Calculated properties

Ta2TiC3 (space group Pmmm, No. 47)
functional: r2SCAN+SOC
density of states within about 0.4 eV of the Fermi energy: 0.302 states/eV per atom